With r2SCAN, we obtain for Li3IrO3 [Immm] a largest atomic moment of 0.79 μB, a magnetisation of 0.00 T and a lead of parallel spins over the best other order of -49.4 meV per magnetic atom. Calculations on Cu$_3$O$_2$(O$_2$) [P$\bar{1}$, no. 2] with HSE06 yield a largest atomic moment of 0.71 μB, a magnetisation of 0.00 T and a lead of parallel spins over the best other order of -29 meV per magnetic atom. With r2SCAN, we obtain for Fe$_9$BeAl$_{17}$ [I4mm, no. 107] a largest atomic moment of 0.92 μB, a magnetisation of 0.00 T, a size of the spin polarisation at Fermi level of 0.00 % and a lead of parallel spins over the best other order of -14 meV per magnetic atom. Calculations on ScTiFe$_2$ [Cmcm, no. 63] with PBEsol (remark: the magnetic order is undecided) yield a largest atomic moment of 0.25 μB, a magnetisation of 0.07 T, a size of the spin polarisation at Fermi level of 45 % and a lead of parallel spins over the best other order of 2 meV per magnetic atom. With r2SCAN, we obtain for Ca$_2$ScOsO$_6$ [P2$_1$/c, no. 14] a largest atomic moment of 1.35 μB, a magnetisation of 0.00 T and a lead of parallel spins over the best other order of -50 meV per magnetic atom. Calculations on Fe$_3$GaO$_6$ [Pna2$_1$, no. 33] with r²SCAN+U yield a largest atomic moment of 3.91 μB, a magnetisation of 0.55 T and a lead of parallel spins over the best other order of -172 meV per magnetic atom. Calculations on BiCoGaO$_6$ [P1, no. 1] with r²SCAN+U+rVV10 yield a largest atomic moment of 0.56 μB. With r²SCAN+rVV10, we obtain for MgV2Se3 [P63/mmc] a largest atomic moment of 2.41 μB, a magnetisation of 0.00 T and a lead of parallel spins over the best other order of -201 meV per magnetic atom. Calculations on NiPt$_5$In$_2$ [I4/mmm, no. 139] with r2SCAN yield a largest atomic moment of 0.85 μB, a magnetisation of 0.12 T, a size of the spin polarisation at Fermi level of 35 % and a lead of parallel spins over the best other order of 21 meV per magnetic atom. With r2SCAN, we obtain for Y$_3$Ni$_6$N [Pm$\bar{3}$m, no. 221] a largest atomic moment of 0.39 μB, a magnetisation of 0.12 T, a size of the spin polarisation at Fermi level of 75 % and a lead of parallel spins over the best other order of 6 meV per magnetic atom. Calculations on YMo$_2$Mn [I4/mmm, no. 139] with r2SCAN (remark: the magnetic order is undecided) yield a largest atomic moment of 3.72 μB, a magnetisation of 0.49 T, a size of the spin polarisation at Fermi level of 28 % and a lead of parallel spins over the best other order of 4 meV per magnetic atom. Calculations on MoSbO$_4$ [I4$_1$md, no. 109] with r²SCAN+U yield a largest atomic moment of 1.68 μB, a magnetisation of 0.00 T and a lead of parallel spins over the best other order of -39 meV per magnetic atom. With r²SCAN+U, we obtain for CoWO3(BO3) [C2/m] (remark: the magnetic order is undecided) a largest atomic moment of 2.80 μB and a magnetisation of 0.00 T. With r2SCAN, we obtain for ZrCrFe [Cmcm, no. 63] a largest atomic moment of 2.54 μB, a magnetisation of 0.44 T, a size of the spin polarisation at Fermi level of 32 % and a lead of parallel spins over the best other order of -120 meV per magnetic atom. Calculations on Ni3MnFe2O8 [Imma] with HSE06 yield a largest atomic moment of 3.73 μB, a magnetisation of 0.00 T and a lead of parallel spins over the best other order of -121 meV per magnetic atom. With r2SCAN, we obtain for Mn$_6$Si$_2$B [P$\bar{6}$2m, no. 189] a largest atomic moment of 3.04 μB, a magnetisation of 1.91 T, a size of the spin polarisation at Fermi level of 0.00 % and a lead of parallel spins over the best other order of 31 meV per magnetic atom. With r2SCAN, we obtain for Sc$_3$Co$_4$Pd$_2$In$_3$ [P$\bar{3}$m1, no. 164] a largest atomic moment of 1.57 μB, a magnetisation of 0.00 T, a size of the spin polarisation at Fermi level of 0.00 % and a lead of parallel spins over the best other order of -67 meV per magnetic atom. With r²SCAN+U+rVV10, we obtain for TiCO3 [Cmmm] a largest atomic moment of 0.45 μB, a magnetisation of 0.00 T, a size of the spin polarisation at Fermi level of 0.00 % and a lead of parallel spins over the best other order of -34 meV per magnetic atom. Calculations on ZrTi$_3$Mn$_8$ [P3m1, no. 156] with r2SCAN yield a largest atomic moment of 3.10 μB, a magnetisation of 0.00 T and a size of the spin polarisation at Fermi level of 0.00 %. With r²SCAN+rVV10, we obtain for Cu$_2$Fe$_2$WS$_5$ [Cmcm, no. 63] a largest atomic moment of 2.68 μB, a magnetisation of 0.00 T, a size of the spin polarisation at Fermi level of 0.00 % and a lead of parallel spins over the best other order of -173 meV per magnetic atom. With PBEsol, we obtain for Ti$_2$Co$_2$NiCuInSn [Pmm2, no. 25] a largest atomic moment of 0.95 μB, a magnetisation of 0.00 T, a size of the spin polarisation at Fermi level of 0.00 % and a lead of parallel spins over the best other order of -6 meV per magnetic atom. Calculations on BaTi$_2$O$_4$ [P2/c, no. 13] with r²SCAN+U yield a largest atomic moment of 0.65 μB, a magnetisation of 0.00 T and a lead of parallel spins over the best other order of -8 meV per magnetic atom. Calculations on Mn2VTe5 [P-1] with r²SCAN+rVV10 yield a largest atomic moment of 4.13 μB, a magnetisation of 0.49 T, a size of the spin polarisation at Fermi level of 66 % and a lead of parallel spins over the best other order of 28 meV per magnetic atom. Calculations on ZrNbO$_4$ [C2/m, no. 12] with r2SCAN yield a largest atomic moment of 0.44 μB and a magnetisation of 0.16 T. Calculations on Ru$_{15}$O$_{32}$ [Fmmm, no. 69] with r2SCAN yield a largest atomic moment of 0.90 μB, a magnetisation of 0.02 T and a size of the spin polarisation at Fermi level of 9 %. With r2SCAN, we obtain for In$_2$W$_2$O$_5$ [C2/m, no. 12] a largest atomic moment of 0.09 μB, a magnetisation of 0.01 T and a size of the spin polarisation at Fermi level of 67 %. With r2SCAN, we obtain for Mo$_4$RhB$_4$ [P$\bar{4}$m2, no. 115] (remark: the magnetic order is undecided) a largest atomic moment of 0.62 μB, a magnetisation of 0.12 T, a size of the spin polarisation at Fermi level of 7 % and a lead of parallel spins over the best other order of 1 meV per magnetic atom. With PBEsol, we obtain for La$_2$MnGa$_{10}$ [I4/mmm, no. 139] a largest atomic moment of 2.39 μB, a magnetisation of 0.11 T, a size of the spin polarisation at Fermi level of 42 % and a lead of parallel spins over the best other order of 15 meV per magnetic atom. With r²SCAN+rVV10, we obtain for MnGaAlTe$_3$Se [P1, no. 1] a largest atomic moment of 4.27 μB, a magnetisation of 0.00 T and a lead of parallel spins over the best other order of -8 meV per magnetic atom. With r2SCAN, we obtain for Cu$_3$GaO$_6$ [C2/m, no. 12] a largest atomic moment of 0.99 μB, a magnetisation of 0.00 T and a lead of parallel spins over the best other order of -19 meV per magnetic atom. With r2SCAN, we obtain for VMo$_2$Cr [R$\bar{3}$m, no. 166] a largest atomic moment of 2.22 μB, a magnetisation of 0.00 T, a size of the spin polarisation at Fermi level of 0.00 % and a lead of parallel spins over the best other order of -132 meV per magnetic atom. With r2SCAN, we obtain for Mn$_4$CoSiB$_2$ [I4/mcm, no. 140] a largest atomic moment of 2.65 μB, a magnetisation of 1.69 T, a size of the spin polarisation at Fermi level of 4 % and a lead of parallel spins over the best other order of 63 meV per magnetic atom.